Computed values

compound & symmetry & system & functional & result \\
\hline
rhombohedral WTa4 & R-3m & ε_[11-20] = -1.5%, uniaxial & MACE-MPA-0 (machine-learned potential) & min. optical phonon freq. at Γ (imag. as negative) 115.1 cm-1 \\
tetragonal ordered Ta1.5Nb0.5Cr & P4/mmm & keeping the Ta3NbMo2 lattice & SevenNet-0 (machine-learned potential) & min. optical phonon freq. at Γ (imag. as negative) 51.71 cm-1 \\
monoclinic LuS2 & C2/m & - & GGA-PBEsol & min. optical phonon freq. at Γ (imag. as negative) 65.89 cm-1; average electronic part of the relative permittivity 7.629; static refractive index n(0) averaged over directions 2.762 \\
trigonal Cu2Au2YSr & P-3m1 & - & GGA-PBEsol & min. optical phonon freq. at Γ (imag. as negative) 63.13 cm-1 \\